Calculated properties

Crystal & System & Functional & Bond-breaking W···Cl distance [Å] & Mayer bond order of the scissile tungsten–chlorine bond & Bond-breaking H···Si distance [Å] & Mayer bond order of the scissile hydrogen–silicon bond & Distance between the W and Si atoms of the bond being made [Å] & Mayer's bond order for the nascent tungsten-silicon bond \\
\hline
transition state for formation of WO2(SiHCl2)Cl and HCl from WO2Cl2 and SiH2Cl2 by homogeneous vapor-phase silylation & singlet path & ωB97X-D3(BJ) & 2.59 & 0.50 & 1.99 & 0.20 & 2.67 & 0.64 \\